DFT results

In the lab, BaCl2 (Pnma) shows a formation enthalpy of -858.6 kJ/mol. cubic BaCl2 was studied in PET-OMAD-S+D3(BJ) (machine-learned potential), where its energy of formation equals -2.73 eV per atom.
Within PBE, CoIrNi2Si4 (Pm, No. 6) (keeping the IrPtNi2Si4 lattice) is found to have a density of states within about 0.2 eV of the Fermi level of 0.351 states/eV per atom.